trigonal barium disilicide (space group No. 164) (P = 4 GPa) was studied in PBEsol, where its relative volume variation equals -6.072 %.
Within PBEsol, tetragonal PbAgAs (space group No. 131) (P = 6 GPa) is found to have a relative volume variation of -10.26 %.
tetragonal ordered K₀.₅Na₁.₅Ga₃ (space group No. 107) (P = 3 GPa) was studied in r²SCAN, where its relative volume variation equals -7.903 %.
Within PBE, rhombohedral ordered Sn₀.₁₂₅Ge₀.₁₂₅Si₀.₇₅ (space group No. 160) (P = 1 GPa) is found to have a relative volume variation of -1.282 %.